Computed values

HSE06 ΔSCF on r2SCAN+rVV10 geometries predicts that a surface Zr atom (bonded to 5 O, and to F of the adsorbate; 0.7 Å below the adsorbate-free surface's top heavy atom) beside the adsorbed product of the step WF5* → WF4* + F* (earlier: WF6 dissociates at its bond to F) on bare m-ZrO2(-111) surface (surface coverage 0.75 nm⁻²) (remark: its lab check passed, but had no case like this; the product may have lower forms; less sure for a transition metal in a compound) has a ΔEB(Zr 3d5/2) relative to the substrate line of 0.01 eV.